{"formula": "HfTiN2F2", "sg": "P-4m2", "xc": "DFT-PBEsol", "remark": "without LO-TO splitting", "highest-frequency Γ mode without LO–TO splitting [1/cm]": 654}